Calculated properties

MgCd2S2Se (Imm2); DFT-HSE06; volume: 26 Å³/atom